2H-WSe2 (P63/mmc) with As on 1% of the Se sites (3.2×10²⁰ cm⁻³), bulk layered crystal, periodic array of neutral dopants, at the undoped r2SCAN+rVV10 lattice, no spin-orbit coupling by r2SCAN on r2SCAN+rVV10 geometries (remark: not checked against measurements) => ratio of doped to pristine band group velocity at the Fermi level, with supercell folding corrected for 0.95, spectral weight of the band crossing EF after unfolding 82 %, contribution of arsenic orbitals to the band on the Fermi surface (FS) 3.3 %, wavefunction weight of the undoped band on the replaced atom at kF 0.3 %
gaseous OsO2Cl⁺, singlet, cation of: chlorodioxoosmium by B2GP-PLYP-D3(BJ)//ωB97X-D3(BJ) => ΔE(singlet → triplet) excluding zero-point energy 0.62 eV
amorphous Si3N4 with surface densities of 4.3 NH2 and 4.3 NH per nm², reaction N-H* + Ru(EtCp)(dmpd) → N-Ru(EtCp)* + Hdmpd (Ru(EtCp)(dmpd) = (2,4-dimethylpentadienyl)(ethylcyclopentadienyl)ruthenium) at a full inhibitor layer of acetylacetone (enol) (bound by Hacac + NH2* → C5H7O2* + NH3; 3.4 per nm²), less one molecule per cell,, slab cell with a surface area of 1.16 nm² by HSE06-D3(BJ)//r2SCAN+rVV10 (remark: not checked against measurements; its edge-sharing tetrahedra may be unusually reactive; one patch of a glass that a learned potential made; the slab has a lower form) => reaction energy from the separated reactants to the adsorbed products 2.23 eV
cyclo[C(CH3)CH2CH2CH2CH] surface species on ruthenium (0001) by rev-vdW-DF2 (remark: this method missed its lab check) => adsorbate binding energy (negative = attractive) -1.52 eV, ΔE_form (ref. CH4(g) and H2(g)) 3.72 eV
neutral Ge–Si bond hydrolysis in Ge(OH)2F–SiH3 (SiGe cluster model) in water, associative pathway in pure water, 3 extra explicit H2O by PBE0-D3(BJ)/SMD//B3LYP-D4 (remark: this method missed its lab check) => G(reactant complex) − G(separated reactants) at 25 °C 11.2 kJ/mol, relative Gibbs free energy of TS1 (Ge-O bond forming and 2 H transfers, 25 °C, separated reactants set to zero) 51.3 kJ/mol, free energy of intermediate 1 (adduct) at 25 °C with respect to the separated reactants 49.3 kJ/mol, Gibbs energy of the 2nd intermediate with respect to the infinitely separated reactants at 25 °C (bond ruptured, new group attached to the centre) 167.0 kJ/mol, Gibbs energy ΔG of transition state 3 (involving 2 hydrogen transfers) at 25 °C referenced to the reactants at infinite separation 173.5 kJ/mol, free energy of the product complex with respect to the isolated reactants at 25 °C 16.8 kJ/mol
gas-phase dissociative ionization e⁻ + GaMe2(PH3) → GaMe(PH3)⁺ + CH3 + 2 e⁻ by CCSD(T)//ωB97X-D3(BJ) (remark: not checked against measurements) => reaction threshold energy from thermochemistry at 0 K 8.58 eV
amorphous SiO2 slab with 4.1 Si-bound CH3 groups per nm² of surface, etch step (*O)3Si(CH3) + H2O(g) → (*O)3Si(OH) + CH4(g) (H2O replacing CH3), reacting Si initially has nearest neighbors O at 1.61, 1.64 and 1.66 Å and C at 1.84 Å and loses its bond to the one at 1.84 Å, 1.45 nm² cell by transition-state theory on HSE06-D3(BJ)//r2SCAN+rVV10 with a ωB97M-V cluster correction (remark: r2SCAN+rVV10 missed its lab check on barriers; may include the release of crowding strain; one patch of a glass that a learned potential made; one site of one small amorphous model) => log10 of the rate of passage through the TS in s⁻¹ per free site from the gas-phase reactant at 1 Torr and 25 °C -30.2, log10 of the rate of passage through the TS in s⁻¹ per free site from the gas-phase reactant at 1 Torr and 250 °C -16.4, log10 of the rate of passage through the TS in s⁻¹ per free site from the gas-phase reactant at 1 Torr and 600 °C -8.9, log10(k/s⁻¹) for barrier crossing from the adsorbed state at 25 °C -26.3, log10(k/s⁻¹) for barrier crossing from the adsorbed state at 250 °C -10.3, log10(k/s⁻¹) for barrier crossing from the adsorbed state at 600 °C -1.8
the aqueous equilibrium [Ni(H2O)6]²⁺ + NH3 ⇌ [Ni(NH3)(H2O)5]²⁺ + H2O by PBE0-D3(BJ)/SMD//B3LYP-D4 with 12 explicit outer waters (remark: the same calculation in ωB97M-V/SMD missed its lab check; the method's mean absolute error on like measurements is 2.2 log units) => log10 of the stability constant at 25 °C 6.1
a-In–Ga–Zn–O with cation ratio In:Ga:Zn = 4:1:1, O atom (bonded to 3 In and 1 Zn; 2.98 Å from the defect) at an O vacancy (charge +2; the missing O was bonded to 2 In, 1 Ga and 1 Zn; nearest metals Ga at 2.3 Å, In at 2.3 Å, In at 2.5 Å, Zn at 2.7 Å and In at 3.6 Å) by r²SCAN (remark: not checked against measurements; a learned potential made the glass; includes a lasting rearrangement of the glass; without the cell's charged background, about 0.2 eV higher per unit of positive charge; with the core hole its sign may differ) => O 1s binding energy shift without final-state effects, relative to the O average in the defect-free film -0.06 eV, change in the atom's initial-state O 1s binding energy on introducing the defect -0.22 eV
Si-Si cleavage by F⁻(aq) in SiGe modeled as the SiH(GeH3)(SiH3)-SiH3 cluster, 3 additional explicit water molecules, 1 M etchant, associative pathway, not the lowest path found by ωB97M-V/SMD//B3LYP-D4 (remark: this method missed its lab check) => activation free energy at 25 °C (largest rise from the reactants or any earlier minimum) 127.0 kJ/mol
amorphous In-Ga-Zn oxide (In:Ga:Zn = 4:2:3), O atom (bonded to 3 In; 3.09 Å from the defect) at interstitial H (charge -1; as H on metal; nearest metals In at 1.8 Å, Ga at 2.3 Å, Ga at 2.7 Å, Zn at 2.8 Å and Zn at 3.0 Å) by LAK on r2SCAN geometries (remark: such values missed their lab check; a learned potential made the glass; usually not the lowest form at this charge) => ¹⁷O quadrupole coupling constant (C_Q) 4.80 MHz
Si dangling bond with three Si back-bonds in the near-interface region of Si(001) covered by HfO2, 0.7 Å into the Si from interface 2, the lower (001) face of Si against HfO2, total charge 0, reaction: Si• + NH3 → Si-NH2 + H by HISS (remark: one path at one site in one model; the released atom ends up bonded, not free; not checked against measurements) => energy of reaction (final minus initial state) -0.06 eV
the gas-phase reaction HfCl4 + H2S → HfCl3(SH) + HCl by r2SCAN-D4//PBE0-D3(BJ) (remark: not checked against measurements; the saddle lies below the separated products; the barrier from the reactants' complex may be much higher) => enthalpy of activation, ΔH‡, at T = 298 K for a single step, with separated reactants as the zero of enthalpy 53.2 kJ/mol
planar-constrained layered hexagonal phase of GaN with scandium occupying entire c-axis columns at a cation fraction of 25%, Ga36Sc12N48 cell at its equilibrium lattice parameters by r2SCAN+rVV10 (remark: not checked against measurements) => energy difference from the wurtzite phase, E − E_wurtzite 278.2 meV per formula unit
monoclinic gallium oxide, Ag(Ga), gallium site having 6 oxygen neighbours, mean distance 2.00 Å, excess of spin-up over spin-down worth 2 μB at charge 0 and 1 μB at charge -1 by HISS (remark: the host also self-traps holes; such barriers missed their lab check, and real ones can be far lower) => classical barrier for hole capture at charge state -1 (configuration-coordinate diagram) 0.79 eV, Marcus barrier height for hole trapping at the defect with charge -1 0.54 eV
bare CoSi2(111), ending in a Si-Co-Si trilayer, C atom (bonded to 3 H and C; C-C 1.48 Å) of intact adsorbed acetylacetone (enol), coverage 0.91 per nm² by r2SCAN+rVV10 => r(C-H) 1.09 Å, height h above the top non-H atom of the adsorbate-free slab 3.1 Å